First-principles data

According to r2SCAN+rVV10, the reaction O-H* + AlMe2Cl → O-AlMeCl* + CH4 (first ligand exchange) on hydroxylated monoclinic HfO2(001), with 7.6 bridging OH per nm² (1.06 nm² cell) has a QTAIM (Bader) charge of the reacting H atom at the transition state of 0.47 e, a QTAIM (Bader) charge of the reacting Al atom at the transition state of 2.49 e and a QTAIM (Bader) charge of the reacting C atom at the transition state of -0.63 e.